| Crystal | Space group | System | Functional | Remark | Result |
|---|---|---|---|---|---|
| trigonal InGaAsSb | P3m1 | Sn replacing Sb, 11.1% Sn substitution | PBE | - | DOS near EF (about ±0.4 eV) 0.163 states/eV per atom |
| hexagonal Mo3SnS8 | P-6m2 | neutral missing S atom (site 1 of 4), 36-site supercell | GFN1-xTB (tight binding) | doubtful: it relaxed to a cell whose proportions differ from the given one's by over 8% | DOS near EF (about ±0.4 eV) 0.097 states/eV per atom |
| YBaCuFeO5 | P4mm | - | r2SCAN | doubtful | DOS near EF (about ±0.4 eV) 0.138 states/eV per atom; spin polarization ratio near the Fermi energy 9.51 % |
| R8 Sn | - | - | LDA | - | DOS near EF (about ±0.4 eV) 0.263 states/eV per atom |
| rhombohedral LiAg | R-3m | - | PBE+D3(BJ) | - | DOS near EF (about ±0.4 eV) 0.289 states/eV per atom |
| marcasite-type CuSe2 | - | Ag replacing Cu, 1 out of 8 | PBEsol | - | DOS near EF (about ±0.4 eV) 0.450 states/eV per atom |
| trigonal TiWCN | P3m1 | - | PBE | - | DOS near EF (about ±0.4 eV) 0.312 states/eV per atom; spin polarization ratio near the Fermi energy -6.22 %; maximum local spin moment 0.579 μ_B |
| trigonal TiMo2NbS8 | P3m1 | Sb replacing Mo (site 2 of 2), 1 out of 6 | PBE+D3(BJ) | - | DOS near EF (about ±0.4 eV) 0.406 states/eV per atom |